Calculated properties

Task: estimate the r²SCAN+rVV10 result for C8H8BrNOTe (C2/c).
Answer: average C Bader charge 0.00 e, average H Bader charge 0.06 e, average O Bader charge -0.64 e, average N Bader charge -0.37 e, average Te Bader charge 1.03 e and average Br Bader charge -0.51 e

Q: What does DFT-r2SCAN give for Mn9 Sc1 Ta2 (R-3m)?
A: The average Sc Bader charge is 1.56 e, the average Ta Bader charge is 0.62 e and the average Mn Bader charge is -0.31 e.

Q: What does DFT-r2SCAN give for FeNi6Pd (P-6m2)?
A: The occupation n_3d per Fe atom is 6.6, the occupied Fe 3d band center relative to the Fermi level is -3.67 eV, the occupation n_3d per Ni atom is 8.8, the occupied Ni 3d band center relative to the Fermi level is -2.30 eV, the occupation n_4d per Pd atom is 9.3 and the occupied Pd 4d band center relative to the Fermi level is -3.90 eV.

Q: What does DFT-r2SCAN give for K1 O10 P3 Th1 (P212121)?
A: The E_hull is 0.0 meV/atom, the energy of cohesion is 5.85 eV per atom, the density is 4.11 g cm⁻³ and the ΔE_f with SOC is -2.829 eV per atom.